When N substituting for S in 1T-NbS2 in P-3m1 (1 in 18) is calculated with r²SCAN+rVV10 (remark: doubtful: it includes the strain energy of another functional's geometry), the substitution energy is 0.8 eV.
When Pb substituting for Ga in Heusler MnRu2Ga in Fm-3m (1 in 8) is calculated with DFT-PBEsol (remark: not the ground state), the substitution energy is 2.5 eV.
We ran PET-OMat-S (machine-learned potential) on Pb substituting for Ag in CsAgTeS3 in P21/c (1 in 4) and found that its substitution energy is 0.1 eV.
We ran MACE-MPA-0 (machine-learned potential) on a Ga atom occupying a Sn lattice site in SnBi₂CaO₆ in R3, No. 146 (1 in every 4 substituted) and found that its substitution energy is 0.1 eV.
When a Li atom occupying a Cu lattice site in L12 Cu₃Pt (1 in every 24 substituted) is calculated with DFT-PBEsol, the substitution energy is -0.5 eV.
We ran DFT-HSE06 on a vanadium atom occupying a Cu lattice site in chalcopyrite AlCuS₂ (1 in every 10 substituted) and found that its substitution energy is 0.3 eV.
We ran OFR2 on a Pd atom occupying a Ru lattice site in Rh₂RuZr₃ in P4/mmm, No. 123 (1 in every 4 substituted) (remark: doubtful: it includes the strain energy of another functional's geometry) and found that its substitution energy is 0.3 eV.
We ran MACE-MPA-0 (machine-learned potential) on a Cl atom occupying a N lattice site in wurtzite AlN (1 in every 36 substituted) and found that its substitution energy is 3.1 eV.
We ran AM05 on a Ga atom occupying a Ge lattice site in CuGeAsS in R3m, No. 160 (1 in every 13 substituted) (remark: doubtful: it includes the strain energy of another functional's geometry) and found that its substitution energy is -0.7 eV.
When a Zn atom occupying an In lattice site in Ga₃In₂As₄Sb in F222, No. 22 (1 in every 6 substituted) is calculated with DFT-r2SCAN, the substitution energy is 0.1 eV.
When a Sn atom occupying a Ge lattice site in Ge₂As₂Te₅ in P-3m1, No. 164 (1 in every 8 substituted) is calculated with rVV10, the substitution energy is -0.3 eV.
We ran vdW-DF-cx on a S atom occupying a N lattice site (next to 4 Al) in Al₃Sc₂N₅ in Imm2, No. 44 (1 in every 25 substituted) (remark: doubtful: it includes the strain energy of another functional's geometry) and found that its substitution energy is 1.8 eV.
When a Pd atom occupying a S lattice site in SO₃ in P2₁/c, No. 14 (1 in every 8 substituted) is calculated with rev-vdW-DF2 (remark: doubtful: two programs disagree under rev-vdW-DF2), the substitution energy is 6.1 eV.
We ran r²SCAN+D3(BJ) on Ge substituting for Ga (site 6 of 6) in Ga6AlP2As5 in Cm (1 in 12) (remark: doubtful) and found that its substitution energy is 1.7 eV.
When Ge substituting for P (6-fold site) in In2PSb in P-1 (1 in 9) is calculated with SevenNet-l3i5 (machine-learned potential), the substitution energy is 0.4 eV.
When a Mg atom occupying a Cu lattice site in stannite CdCu₂GeSe₄ in I-42m, No. 121 (1 in every 8 substituted) is calculated with r²SCAN+SOC (remark: doubtful: it includes the strain energy of another functional's geometry), the substitution energy is -1.2 eV.